Calculated properties

clean Ag(111) surface after uptake of 13.9 O atoms/nm², 0.86 nm² cell
functional: r2SCAN+rVV10
remark: a rebuilt layer, which a real surface needn't reach; from a provisional projection
mean O-Ag ICOHP (added O bonded to 4 Ag): -1.89 eV
mean O-Ag bond order ICOBI (added O bonded to 4 Ag): 0.30